Simulation summary

formula	functional	VBO (film relative to the substrate) [eV]	CBO (film relative to the substrate) [eV]
lead sulfide (100) (Fm$\bar{3}$m) with a potassium hexachlorostannate (100) (Fm$\bar{3}$m) overlayer, fit 3	r2SCAN+rVV10 with HSE06 band edges	-3.81	-0.555